Calculated properties

Within MACE-MPA-0 (machine-learned potential), Sc2ZnAl3 (R-3m) (remark: without LO-TO splitting) is found to have a highest phonon wavenumber at q = 0 (without LO–TO splitting) of 397 cm⁻¹.

Within PET-OMAD-S (machine-learned potential), SrMg2Sn2 (I4/mmm) (remark: without LO-TO splitting) is found to have a highest phonon wavenumber at q = 0 (without LO–TO splitting) of 242 cm⁻¹.